formula	symmetry	theory	mean net atomic charge of La from Bader analysis [e]	mean net atomic charge of Cu from Bader analysis [e]	mean net atomic charge of Au from Bader analysis [e]
La5Cu2Au	I4/mcm, No. 140	DFT-r2SCAN	0.93	-1.30	-2.06